evGW0 predicts that GaGeO3 (P-31m) has a computed band gap of 4.99 eV.

r2SCAN+U, with HSE06's ε∞ predicts that monoclinic lithium iron chromium oxide (Li5Fe5Cr2O12) (C2) has a highest vibration at Γ, with the longitudinal shift of 688 cm⁻¹.

r2SCAN+rVV10 gives RhTe (P63/mmc) a formation energy of -0.35 eV per atom.

r²SCAN gives orthorhombic copper titanium oxide (Cu2TiO3) (Cmc21) a volume of 13.7 Å³ per atom.

r²SCAN gives a (10-13)-oriented surface of hexagonal dysprosium nickel arsenide (Dy2NiAs2) (P63/mmc) (no spin) a work function of 3.95 eV.

r²SCAN gives monoclinic Sc4GeTe3 (P2/c) a formation energy of -1.27 eV per atom.

r2SCAN+rVV10 predicts that a (1 0 1)-oriented surface of orthorhombic lithium tin telluride (LiSn2Te3) (Immm) has a work function of 4.80 eV.

r2SCAN+rVV10 gives orthorhombic lithium barium aluminum germanide (LiBa2AlGe2) (Ibam) a mean linear thermal expansion at 300 K in the full quasi-harmonic approximation by r2SCAN of 17.9 10⁻⁶/K and a share of the positive part of the expansion at 300 K that modes with a negative Grüneisen parameter cancel, by r2SCAN of 0.00 %.

r2SCAN's bands fitted to HSE06's (with spin-orbit coupling) gives chalcopyrite magnesium silicon arsenide a band gap of the bands used, in HSE06 with spin-orbit coupling of 1.64 eV.

r2SCAN+U gives cubic indium vanadium oxide (In2V2O7) (Fd-3m) a largest atomic moment of 0.82 μB, a magnetisation of 0.20 T and a lead of parallel spins over the best other order of 3 meV per magnetic atom.

r2SCAN+U, with HSE06's ε∞ gives sarcopside-type ferrous phosphate a highest vibration at Γ, with the longitudinal shift of 1148 cm⁻¹ and a polar coupling factor 1/ε∞ − 1/ε0 of 0.194.

HSE06 gives tetragonal copper zinc aluminum telluride (CuZn2AlTe4) (I-42m) a computed least direct gap of 2.19 eV and a computed band gap with spin-orbit coupling of 1.94 eV.

r²SCAN gives tetragonal cesium cadmium arsenide (CsCd4As3) (P4/mmm) a lattice thermal conductivity along a at 300 K by the Boltzmann equation in r2SCAN of 1.21 W/(m K), a lattice thermal conductivity along b at 300 K by the Boltzmann equation in r2SCAN of 1.21 W/(m K), a lattice thermal conductivity along c at 300 K by the Boltzmann equation in r2SCAN of 0.41 W/(m K), a free path beyond which half of the heat is carried at 300 K by the Boltzmann equation in r2SCAN of 10.6 nm, a mean lattice thermal conductivity with one isotope of each element at 300 K by the Boltzmann equation in r2SCAN of 0.94 W/(m K) and a share of the heat-carrying phonons' scattering that is by four-phonon collisions at 300 K by the Boltzmann equation in r2SCAN of 19.3 %.

r²SCAN predicts that orthorhombic silver cadmium indium sulfide (AgCd2InS4) (Pmn21) has a formation energy of -0.69 eV per atom.

HSE06 predicts that trigonal mercury cadmium sulfide (HgCdS2) (P3m1) has a computed band gap of 1.18 eV.

r2SCAN, for the best-conducting or the mean polarisation gives MoAlB MAB phase (Cmcm) (remark: above a zero of ε1 at 1.49 eV that is too damped to count) an energy of the lowest plasmon for the best-conducting or the mean polarisation of 22.04 eV.